DFT results

Q: What does r2SCAN meta-GGA give for Sc on the Ga site in indium gallium zinc oxide (space group #160) (ordered model, neutral)?
A: The distance of the scandium atom from its nominal lattice position is 0.02 angstrom.

Q: What does r2SCAN meta-GGA give for Sc on the Ga site in gallium arsenide (neutral)?
A: The distance of the scandium atom from its nominal lattice position is 0.00 angstrom.